We ran MACE-MPA-0+D3(BJ) (machine-learned potential) on an ultrathin sheet of Sb2SeTe2 (Pm) (3 ML) and found that its cleaving energy is 0.46 J/m2. When an ultrathin sheet of ordered BiSbSe0.5S0.5Te2 (Cm) (3 ML) is calculated with MACE-MPA-0+D3(BJ) (machine-learned potential), the cleaving energy is 0.45 J/m2.